Calculated properties

According to r2SCAN, a random alloy of V3Se3Te (C2/m) has an average magnitude of the local V spin moment (atomic spheres) of 1.96 μ_B.
According to HSE06, the (10-10) face of trigonal Al12CaO27Si4 (P-3, #147) (O termination above AlO, O and O, from the bulk band edges) has an ionization potential (IP) of 8.98 eV.
At the r²SCAN+U level, orthorhombic Bi2FeO8Sb (Cmmm, #65) shows a magnitude of m_s(Fe) with SOC of 3.92 μ_B and a net spin moment with SOC of 4.36 μB per formula unit.
According to r²SCAN+rVV10 with HSE06 band edges, a Ge-on-B substitution in h-BN (in the growth regime where the defect forms most readily) (remark: The perfect crystal gains by a distortion that a defect or a carrier set off in another calculation, so it is probably unstable at 0 K, and these numbers are for the undistorted form) has an energy of defect formation with the Fermi level at the gap centre of 3.87 eV.
According to r²SCAN+rVV10 with HSE06 band edges, a Sb-on-Se substitution in β-InSe has a no. of unpaired electrons for defect charge 0 of 1 and a no. of unpaired electrons for defect charge -1 of 0.00.
At the HSE06 level, the (110) face of tetragonal AgHg2InS4 (I-42m, #121) (AgInS2 termination above Hg2S2, from the bulk band edges) shows an ionization potential (IP) of 6.04 eV.
At the r2SCAN level, the (011) face of triclinic LiO9P3Sr (P-1, #2) (Li termination above half a layer of O, SrO and O) shows a γ_surf of 0.60 J/m².
According to r2SCAN, the (010) surface of SrMg4Ga (Cmcm) (ending in half a plane of Mg over Mg) has a vacuum work function of 3.53 eV.
According to r2SCAN, the (001) face of tetragonal AgAs2Sm (P4/nmm, #129) (half a layer of As termination above Sm) has an isotropic surface stress f (tensile positive) of -0.4 N/m.
At the DD-RSH-CAM level, a N-on-O substitution in monoclinic Al4O15Sc2Sr6 (C2, #5) (4c (0.24, 0.3, 0.23)) shows a (1+/0) charge transition level above the VBM of 2.59 eV, a (1+/0) charge transition level below the CBM of 4.86 eV, a (0/1-) charge transition level above the VBM of 3.79 eV and a (0/1-) charge transition level below the CBM of 3.67 eV.
According to HSE06, N on the Zn site in tetragonal Ba2N2Zn (I4/mmm, #139) has a (3+/1+) charge transition level above the VBM of 0.78 eV and a (3+/1+) charge transition level below the CBM of 0.49 eV.
At the r²SCAN+rVV10 level, monoclinic ordered GeI0.5Br1.5 (C2/m, #12) shows an area-normalized exfoliation energy of 11.4 meV Å⁻², an exfoliation energy per atom of 55 meV/atom and an exfoliation energy relative to a lower-energy bulk stacking of 11.8 meV Å⁻².